crystal, case, theory, remark, result
reaction Ir(CH2CHCHCH2)(Cp)* → Ir(cyclo[CCHCHCHCH])(CH2CHCHCH2)* + H* on Ir(211) precovered with 7.7 CO per nm², simulation cell of 1.82 nm² in the surface plane, harmonic transition-state theory on RPBE//rev-vdW-DF2, "may be too fast, as any rise to the separated fragments isn't counted; the reactant is unbound in this method, so this means little", log10(kf/s⁻¹) at 200 °C 0.9; log10(kf/s⁻¹) at 300 °C 3.0; log10(kf/s⁻¹) at 400 °C 4.5
reaction Ru(Me-amd)2(CO)2* → Ru(CH3NC(CH3)NCH2)(Me-amd)(CO)2* + H* on Ru(0001) precovered with 12.6 Si per nm², "1.59 nm² cell, Me-amd: N,N'-dimethylacetamidinate", harmonic transition-state theory on RPBE//rev-vdW-DF2, "the surface itself rearranges; an adsorbed state may be short-lived; the layer has a lower arrangement that the search missed; the search may have missed a lower arrangement of the layer; the reactant is unbound in this method, so this means little", log10(kf/s⁻¹) at 200 °C 8.8; log10(kf/s⁻¹) at 300 °C 9.3; log10(kf/s⁻¹) at 400 °C 9.7
dissociation of adsorbed H2 into 2 adsorbed H on Si-terminated tetragonal WSi2(112) precovered with Cl at 8.0 atoms/nm², simulation cell of 1.24 nm² in the surface plane, harmonic transition-state theory on rev-vdW-DF2, this method missed its lab check on clean surfaces' barriers; the surface itself rearranges; the layer has a lower arrangement that the search missed; may include a further rebuilding of the surface; the saddle is mainly another motion than the bond's breaking, log10(kf/s⁻¹) at 200 °C 3.0; log10(kf/s⁻¹) at 300 °C 4.3; log10(kf/s⁻¹) at 400 °C 5.1
the reaction Rh(CH2CHCHCH2)(Cp)* → Rh(CH2CHCCH2)(Cp)* + H* on Rh(111) precovered with 5.7 NH per nm², 1.57 nm² cell, harmonic transition-state theory on r²SCAN+rVV10//rev-vdW-DF2, "the same calculation in rev-vdW-DF2 missed its lab check on clean surfaces' barriers; an adsorbate's ring lies on the surface, and has nearly left its metal; an adsorbed state may be short-lived; the slab's lower magnetic state isn't used; may be too fast, as any rise to the separated fragments isn't counted", log10(kf/s⁻¹) at 200 °C 1.2; log10(kf/s⁻¹) at 300 °C 3.2; log10(kf/s⁻¹) at 400 °C 4.7
reaction Co(Me-amd)2* → Co(Me-amd)* + Me-amd* on Co(0001), "Me-amd: N,N'-dimethylacetamidinate", harmonic transition-state theory on optB88-vdW//rev-vdW-DF2, the same calculation in rev-vdW-DF2 missed its lab check on barriers, log10(kf/s⁻¹) at 200 °C 4.6; log10(kf/s⁻¹) at 300 °C 6.4; log10(kf/s⁻¹) at 400 °C 7.6; log10 of the reverse reaction rate per site in s⁻¹ at unit coverages and 300 °C 5.0; common logarithm of the reaction probability per molecule striking the surface from the gas at 300 °C 0.0
dissociation of adsorbed Co(CO)4 into adsorbed Co(CO)3 and CO on mixed Co/Si-terminated CoSi(100) precovered with 20.5 cobalt atoms per nm², simulation cell of 1.17 nm² in the surface plane, harmonic transition-state theory on r²SCAN+rVV10//rev-vdW-DF2, "the same calculation in rev-vdW-DF2 missed its lab check on clean surfaces' barriers; the energy of spin polarization is rev-vdW-DF2's; an adsorbed state may be short-lived; it may split as it lands; the slab's lower magnetic state isn't used; may be too fast, as any rise to the separated fragments isn't counted", log10(kf/s⁻¹) at 200 °C 13.0; log10(kf/s⁻¹) at 300 °C 13.0; log10(kf/s⁻¹) at 400 °C 12.9
reaction cyclo[C(CH3)(NCH3)N(CH3)SiH]* → SiHN(C(CH3)(NCH3))(CH3)* on Ni/Si-terminated NiSi(010) (axes b < a < c), -, harmonic transition-state theory on optB88-vdW//rev-vdW-DF2, the same calculation in rev-vdW-DF2 missed its lab check on barriers, log10(kf/s⁻¹) at 200 °C 11.3; log10(kf/s⁻¹) at 300 °C 11.6; log10(kf/s⁻¹) at 400 °C 11.8; lg(k_rev/s⁻¹) at 300 °C 6.6
the reaction CH3C(CH2)CH2* → tmm* + H* on Al/Ru-terminated RuAl(110), tmm: trimethylenemethane, harmonic transition-state theory on rev-vdW-DF2, "this method missed its lab check on barriers; a stray imaginary mode, so a lower structure may lie near", log10(kf/s⁻¹) at 200 °C 8.0; log10(kf/s⁻¹) at 300 °C 9.0; log10(kf/s⁻¹) at 400 °C 9.7; log10 of the reverse reaction rate per site in s⁻¹ at unit coverages and 300 °C 7.4
fragmentation of Ni(CH3N(CH2)CH2CH2N(CH3)CH3)Cl2 into NiCl2 and CH3N(CH2)CH2CH2N(CH3)CH3 (all adsorbed) on the aluminum-terminated (100) facet of NiAl, -, harmonic transition-state theory on rev-vdW-DF2, this method missed its lab check on barriers, log10(kf/s⁻¹) at 200 °C 6.8; log10(kf/s⁻¹) at 300 °C 8.2; log10(kf/s⁻¹) at 400 °C 9.2; log10 of the reverse reaction rate per site in s⁻¹ at unit coverages and 300 °C 9.6
reaction AlH2(N(CH3)3)* → AlH(N(CH3)3)* + H* on Al/Cu-terminated η2-CuAl(001) (axes b < c < a), -, harmonic transition-state theory on r²SCAN+rVV10//rev-vdW-DF2, the same calculation in rev-vdW-DF2 missed its lab check on barriers, log10(kf/s⁻¹) at 200 °C 6.3; log10(kf/s⁻¹) at 300 °C 7.6; log10(kf/s⁻¹) at 400 °C 8.5; log10 of the reverse reaction rate per site in s⁻¹ at unit coverages and 300 °C 9.2
the reaction AlH(Cp)* → Al(Cp)* + H* on Al/Cu-terminated θ-CuAl2(101), -, harmonic transition-state theory on rev-vdW-DF2, "this method missed its lab check on barriers; no saddle, as the path falls straight to the products", log10(kf/s⁻¹) at 200 °C 10.6; log10(kf/s⁻¹) at 300 °C 11.0; log10(kf/s⁻¹) at 400 °C 11.3; log10 of the reverse reaction rate per site in s⁻¹ at unit coverages and 300 °C 9.2
the reaction MoO2(CH3C(O)CHC(CH2)O)(acac)* → MoO2(acac)* + CH3C(O)CHC(CH2)O* on Mo(111), acac: acetylacetonate, harmonic transition-state theory on optB88-vdW//rev-vdW-DF2, the same calculation in rev-vdW-DF2 missed its lab check on barriers, log10(kf/s⁻¹) at 200 °C 8.6; log10(kf/s⁻¹) at 300 °C 9.7; log10(kf/s⁻¹) at 400 °C 10.5
the reaction SiH2Cl2* → SiHCl2* + H* on Si-terminated Mo3Si(110) precovered with 3.7 N(CH3)2 per nm², 1.35 nm² cell, harmonic transition-state theory on rev-vdW-DF2, "this method missed its lab check on clean surfaces' barriers; the layer rearranges into a higher form than its reference, and a lower one may exist; the search may have missed a lower arrangement of the layer", "log10(kf/s⁻¹) at 200 °C 10.6; log10(kf/s⁻¹) at 300 °C 11.1; log10(kf/s⁻¹) at 400 °C 11.4; log10 of the reverse reaction rate per site in s⁻¹ at unit coverages and 300 °C 12.1; log10 γ (reaction probability per gas-phase collision with the surface, no blocking by the layer, 300 °C) 0.0"
surface reaction cyclo[CH(SiCl2)CHCHCHCH]* → (C5H5)* + SiCl2* over the Si/Ti-terminated (0001) plane of Ti5Si3, -, harmonic transition-state theory on rev-vdW-DF2, "this method missed its lab check on barriers; the program warned about an electronic state; the saddle has no imaginary mode on a rigid slab; the barrier may be too low, as DFT didn't follow the whole path", log10(kf/s⁻¹) at 200 °C 11.4; log10(kf/s⁻¹) at 300 °C 11.6; log10(kf/s⁻¹) at 400 °C 11.8; log10 of the reverse reaction rate per site in s⁻¹ at unit coverages and 300 °C 1.4
reaction HN(CH3)2* → N(CH3)2* + H* on Al-terminated γ-TiAl(110) precovered with 17.5 Al per nm², simulation cell of 1.37 nm² in the surface plane, harmonic transition-state theory on RPBE//rev-vdW-DF2, -, log10(kf/s⁻¹) at 200 °C 5.5; log10(kf/s⁻¹) at 300 °C 6.9; log10(kf/s⁻¹) at 400 °C 7.8; log10 of the reverse reaction rate per site in s⁻¹ at unit coverages and 300 °C 4.8; common logarithm of the reaction probability per molecule striking the surface from the gas at 300 °C -6.6
reaction Co(tmeda)Cl2* + SiCl3* → Co(tmeda)Cl* + SiCl4* on Co/Si-terminated CoSi2(110), tmeda: tetramethylethylenediamine, harmonic transition-state theory on rev-vdW-DF2, "this method missed its lab check on barriers; a lower minimum lies just before the saddle; only an estimate, as no saddle converged; further bonds break past the saddle", log10 of the forward reaction rate per site in s⁻¹ at unit coverages and 200 °C 9.4; log10 of the forward reaction rate per site in s⁻¹ at unit coverages and 300 °C 10.2; log10 of the forward reaction rate per site in s⁻¹ at unit coverages and 400 °C 10.7
the reaction Ni(CH2CHCH2)(Cp)* → Ni(Cp)* + CH2CHCH2* on Ni-terminated δ-Ni2Si(100) (axes b < a < c) precovered with 13.4 Si per nm², 1.05 nm² cell, harmonic transition-state theory on RPBE//rev-vdW-DF2, "the surface itself rearranges; may be too fast, as any rise to the separated fragments isn't counted", log10(kf/s⁻¹) at 200 °C 13.0; log10(kf/s⁻¹) at 300 °C 13.1; log10(kf/s⁻¹) at 400 °C 13.1; common logarithm of the reaction probability per molecule striking the surface from the gas at 300 °C 0.0
the reaction tmm* → CH2C(CH)CH2* + H* on Hf/N-terminated HfN(100), tmm: trimethylenemethane, harmonic transition-state theory on r²SCAN+rVV10//rev-vdW-DF2, the same calculation in rev-vdW-DF2 missed its lab check on barriers, log10(kf/s⁻¹) at 200 °C -2.2; log10(kf/s⁻¹) at 300 °C 0.5; log10(kf/s⁻¹) at 400 °C 2.3; log10 of the reverse reaction rate per site in s⁻¹ at unit coverages and 300 °C 4.3